Simulation summary

## Ti5TaIr2 [P-4m2], Ru substituting for Ir, 1 in 8
MS1 results
average DOS within approximately ±0.4 eV of the Fermi level: 1.127 states/eV per atom

## trigonal Mn₈Ta₃Ti [P3m1, trigonal]
DFT (PBEsol) results
average DOS within approximately ±0.4 eV of the Fermi level: 1.397 states/eV per atom
spin polarization near the Fermi level: 0.31 %
maximum spin magnetic moment on a single atom: 0.161 Bohr magnetons

## tetragonal SnTiMg₂ [P4/mmm, tetragonal]
HSE12 results
average DOS within approximately ±0.4 eV of the Fermi level: 0.369 states/eV per atom

## In4HgSeTe2 [P2/m]
DFT (PBEsol) results
average DOS within approximately ±0.4 eV of the Fermi level: 0.380 states/eV per atom

## Hf2Ta2TeSe [Imma]
HSE06+D3(BJ) results
average DOS within approximately ±0.4 eV of the Fermi level: 0.454 states/eV per atom
ΔE_mix vs. P4/nmm HfTaSe and P4/nmm HfTaTe: 17.35 meV atom⁻¹

## Ta3Nb4C3N4 [P3m1]
DFT-LDA results
average DOS within approximately ±0.4 eV of the Fermi level: 0.459 states/eV per atom

## In9Ga2Sn [Pmmm]
DFT (PBEsol) results
average DOS within approximately ±0.4 eV of the Fermi level: 0.448 states/eV per atom

## orthorhombic CuAg₅Au₆ [Immm, orthorhombic], neutral gold interstitial, supercell of 36 atoms
SOGGA results
average DOS within approximately ±0.4 eV of the Fermi level: 0.282 states/eV per atom

## tetragonal RhLa₄ [I4₁/amd, tetragonal]
HSE06 hybrid DFT results
average DOS within approximately ±0.4 eV of the Fermi level: 0.937 states/eV per atom

## cubic InPdPtY [F4̄3m, cubic]
DFT (PBEsol) results
average DOS within approximately ±0.4 eV of the Fermi level: 0.489 states/eV per atom

## tetragonal Pd₂ZrMg [P4/mmm, tetragonal], neutral palladium-site vacancy, supercell of 32 atoms
r2SCAN+D3(BJ)-ATM+SOC results
average DOS within approximately ±0.4 eV of the Fermi level: 0.690 states/eV per atom

## tetragonal NiNbBaAs₂ [I4̄m2, tetragonal], bismuth replacing arsenic, site fraction 1/10
r2SCAN meta-GGA results
average DOS within approximately ±0.4 eV of the Fermi level: 0.660 states/eV per atom

## tetragonal ScY₂As₂ [P4/mbm, tetragonal], antimony replacing arsenic, site fraction 1/12
OFR2 results
average DOS within approximately ±0.4 eV of the Fermi level: 0.726 states/eV per atom

## tetragonal Ag₂Au [I4/mmm, tetragonal], neutral silver-site vacancy, supercell of 27 atoms
r2SCAN meta-GGA results
average DOS within approximately ±0.4 eV of the Fermi level: 0.251 states/eV per atom

## rhombohedral PtK₄P₂ [R3̄m, rhombohedral]
DFT (PBEsol) results
remark: doubtful: a missing or small moment may come from starting with too little spin, or none
average DOS within approximately ±0.4 eV of the Fermi level: 0.646 states/eV per atom

## monoclinic Al₈Cu₂Pt₂Ca₃Sr [Cm, monoclinic]
r2SCAN meta-GGA results
average DOS within approximately ±0.4 eV of the Fermi level: 0.378 states/eV per atom
ΔE_mix vs. Amm2 Sr₂PtCuAl₄ and Amm2 Ca₂PtCuAl₄: 7.320 meV atom⁻¹